Simulation summary

When the reaction 1/2 [RhCl(PF3)2]2(g) + 1/3 AlH3(N(CH3)3)(g) → Rh(s) + 1/3 AlCl3(g) + 1/3 N(CH3)3(g) + 2 PF3(g) + 1/2 H2(g) is calculated with optB88-vdW//rev-vdW-DF2 (remark: this method missed its lab check, putting depositions too far uphill), the electronic energy change of the reaction, ΔE is 0.11 eV, the Gibbs reaction energy at 200 °C, all gases at 1 bar each is -1.76 eV, the Gibbs reaction energy at 300 °C, all gases at 1 bar each is -2.11 eV and the Gibbs reaction energy at 400 °C, all gases at 1 bar each is -2.46 eV.

When originally adsorbate-free Ge(100) with buckled dimer rows in p(2×2) order, with 7.8 F nm⁻² added by adsorption (1.28 nm² surface cell) is calculated with r2SCAN+rVV10 (remark: a rebuilt layer, which a real surface needn't reach), the back bonds broken per computational cell is 2.

We ran HSE06-D3(BJ)//r2SCAN+rVV10 with a ωB97M-V cluster correction on the etch step (*O)3SiF + CH2F2(g) → (*O)2SiF2 + *OCH2F (CH2F2 breaking the Si-O back bond) on amorphous SiO2 with 4.1 OH per nm² (at the Si that starts bonded to F at 1.58, O at 1.60, O at 1.61 and O at 1.63 Å, whose 1.63 Å bond breaks, 1.45 nm² cell) (remark: r2SCAN+rVV10 missed its lab check on barriers; a lower path may exist; one patch of a glass that a learned potential made; one site of one small amorphous model; the reference surface relaxed to a lower form; the surface is metastable, as it has a lower form) and found that its E$_a$ (from the adsorbed state) is 2.71 eV, its E(TS) − E(separated reactants) is 2.35 eV, its reverse barrier is 3.64 eV and its ΔE‡_overall (maximum of E$_j$ − E$_i$ with state j after state i) is 2.71 eV.

When an O atom (bonded to 3 In and 1 Zn; 2.85 Å from the defect) at an O vacancy holding one H (charge +1; as H on metal; the missing O was bonded to 3 In and 1 Zn; nearest metals In at 1.9 Å, In at 2.2 Å, In at 2.3 Å, Ga at 3.5 Å and Zn at 3.5 Å) in amorphous 2:1:1 indium-gallium-zinc oxide is calculated with r²SCAN (remark: not checked against measurements; a learned potential made the glass; includes a lasting rearrangement of the glass; without the cell's charged background, about 0.2 eV higher per unit of positive charge; with the core hole its sign may differ), the initial-state contribution to the O 1s binding energy shift from the average over O atoms in the defect-free film is 0.25 eV and the initial-state chemical shift of the O 1s XPS binding energy from the same atom's defect-free value is 0.32 eV.

When hafnium at the indium position (Hf$_\text{In}$) in ZB indium arsenide (1E20 defects/cc, defect charge +1, free-carrier scattering off) is calculated with r2SCAN + T-matrix and Boltzmann transport (remark: this method missed its lab check on dopants that give free carriers; the defect's scattering is probably a little low; the host's gap nearly or wholly closes in this functional), the phonon thermal conductivity degradation (T = 300 K) is 33 % and the Δ(1/κ) at 300 K is 21 m K/kW.

When an isolated system of one neutral germanium atom and one neutral technetium atom (lowest-energy electronic state found) is calculated with scalar-relativistic r2SCAN, the energy of the next electron configuration found above the lowest at 0.35 Å separation is 0.93 eV, the energy of the next electron configuration found above the lowest at 0.4 Å separation is 0.54 eV, the energy of the next electron configuration found above the lowest at 0.45 Å separation is 0.93 eV, the energy of the next electron configuration found above the lowest at 0.5 Å separation is 0.81 eV, the energy of the next electron configuration found above the lowest at 1.2 Å separation is 0.98 eV and the energy of the next electron configuration found above the lowest at 1.4 Å separation is 0.10 eV.

When the reaction Sc(Me-amd)3(g) + 3 AlH3(N(CH3)3)(g) → Al3Sc(s) + 3 N(CH3)3(g) + 3 CH3CHNCH3(g) + 3 HCN(g) + 6 H2(g) (Me-amd: N,N'-dimethylacetamidinate) is calculated with ωB97M-V with measured sublimation enthalpies and rev-vdW-DF2's formation energy of the solid (remark: this method missed its lab check), the 298 K reaction enthalpy is 7.66 eV.

When an N dangling bond (backed by three Ga) with S in place of the N near the interface of SiO2 on the polar faces of GaN (1.0 Å deep in GaN, interface 2, N-face (000$\bar{1}$) GaN/SiO$_2$) is calculated with HSE (remark: one site in one model), the net magnetic moment (spin only) in charge state +1 is 1 μB, the distance from the S atom to its nearest bonded neighbor, Ga, in the +1 charge state is 2.271 Å, the intrinsic atomic orbital charge, S atom, q = +1 is 0.04 e and the largest atomic Hirshfeld spin population, on S, charge state +1 is 0.39 μB.